Simulation summary

We ran hybrid DFT (HSE06) on the Mo6V(10-11) surface (No. 166) (film thickness 11.2 Å) and found that its calculated bandgap energy is 0.00 eV.

We ran r2SCAN+rVV10 on the GaInV4C2(11-20) surface (No. 187) (film thickness 5.9 Å) and found that its calculated bandgap energy is 0.00 eV.

We ran DFT (r2SCAN) on a neutral Sn vacancy in Hf4AuSnN2 (P-6m2) (32-atom cell) and found that its electronic DOS in a window of about ±0.4 eV centered on the Fermi energy is 0.397 states/eV per atom.

When the GaInS2(010) surface (No. 11) (film thickness 11.0 Å) is calculated with r2SCAN+D3(BJ)-ATM, the IP is 4.93 eV.

When UN2 (Fm-3m) is calculated with hybrid DFT (HSE06), the calculated bandgap energy is 1.48 eV.

When the neutral Zn self-interstitial in 2H-zinc sulfide (S-rich case, periodic cell with 36 atoms) is calculated with DFT (PBEsol), the formation energy is 4.69 eV.

We ran HISS on Y3Pt2Ni (P21/m) and found that its electronic DOS in a window of about ±0.4 eV centered on the Fermi energy is 0.498 states/eV per atom.

When the (100) surface of LaZr2Ir2 (I4/mmm) (4.5 Å film) is calculated with DFT (PBEsol), the electronic DOS in a window of about ±0.2 eV centered on the Fermi energy is 1.068 states/eV per atom.

We ran DFT (r2SCAN) on the ZnCd4S3Se2(010) surface (No. 8) (film thickness 6.2 Å) and found that its IP is 6.02 eV.

We ran DFT (PBEsol) on Cu2LiNaRb2As2 (No. 6) and found that its D_calc is 3.770 g/cc, its avg. NN distance r_NN is 2.730 Å, its cell parameter a is 6.256 Å, its lattice parameter b is 5.142 Å, its cell length c is 6.591 Å and its interaxial angle β in the conventional cell is 97.04 °.

We ran MS-PBEl on substitutional Mo on the Fe site in L12 Pd3Fe (1 of 8 replaced) (remark: doubtful: it includes the strain energy of another functional's geometry) and found that its ΔE_sub is 0.26 eV.

We ran DFT (PBEsol) on IrCo2 (C2/m) and found that its formation enthalpy is 0.03 eV atom⁻¹.